First-principles data

## MnPS3 (C2/m), Ge substituting for Mn, 1 in 6
DFT (LDA) results
total magnetization of the cell: 5 μB
maximum site-projected spin moment: 4.014 μB

## MgZn7O8 (P3m1), P substituting for O (site 7 of 8), 1 in 24
DFT-PBEsol results
total magnetization of the cell: 1 μB
maximum site-projected spin moment: 0.249 μB

## AlIn3P2As2 (Pm), neutral Al vacancy, 32-atom cell
DFT-PBEsol results
remark: doubtful: the moment doesn't fit the electron count, so bands are partly filled on this k-mesh
total magnetization of the cell: 0.765 μB
maximum site-projected spin moment: 0.076 μB

## Hf2GeSiO8 (I-4, No. 82), neutral vacant Hf site (Va_Hf) (site 2 of 2), calculated in a cell of 24 atoms
DFT-r2SCAN results
total magnetization of the cell: 4 μB
maximum site-projected spin moment: 0.786 μB

## Ti2Pt2GeSi (R3m), V substituting for Ti (10-fold site), under -0.8% of biaxial strain in the (0001) plane ({111} on the underlying cubic axes), 1 in 8
DFT-PBEsol results
total magnetization of the cell: 1 μB
maximum site-projected spin moment: 1.177 μB

## sulvanite-type Cu3TaS4, S-site I (I_S), 1 out of 16
DFT-PBEsol results
remark: doubtful: the moment doesn't fit the electron count, so bands are partly filled on this k-mesh
total magnetization of the cell: 0.563 μB
maximum site-projected spin moment: 0.128 μB

## lithium antimonide Li3Sb (P63/mmc, No. 194), Li-site Mg (Mg_Li) (9-fold site), 1.85% Mg-doped
HSEsol results
remark: doubtful
total magnetization of the cell: 1 μB

## GeBi2Sb2Se7 (P3m1, No. 156), Bi-site Sn (Sn_Bi) (site 1 of 2), 1 out of 6
HSE03 results
remark: doubtful
total magnetization of the cell: 0.500 μB
maximum site-projected spin moment: 0.093 μB

## Mn2SnMoO7 (Cm), neutral O vacancy (site 1 of 5), 33-atom cell
rSCAN results
total magnetization of the cell: 28 μB
maximum site-projected spin moment: 4.239 μB

## Mg2Zn2SSe3 (P3m1, No. 156), Zn-site Al (Al_Zn) (next to 4 Se), 25% Al-doped
DFT (LDA) results
remark: doubtful
total magnetization of the cell: 0.000 μB
maximum site-projected spin moment: 0.000 μB

## CdZn3S4 (P-43m), Bi substituting for Cd, 1 in 4
DFT-PBEsol results
remark: doubtful: the moment doesn't fit the electron count, so bands are partly filled on this k-mesh
total magnetization of the cell: 0.751 μB
maximum site-projected spin moment: 0.147 μB

## GeTi3O8 (Immm), neutral Ti vacancy (site 1 of 2), 36-atom cell
DFT-r2SCAN results
remark: doubtful: the moment doesn't fit the electron count, so bands are partly filled on this k-mesh
total magnetization of the cell: 3.779 μB
maximum site-projected spin moment: 0.661 μB